Computed values

| formula | symmetry | functional | shear modulus G [GPa] | E [GPa] |
|---|---|---|---|---|
| AlTiTaO6 | P2 | r2SCAN | 109 | 282 |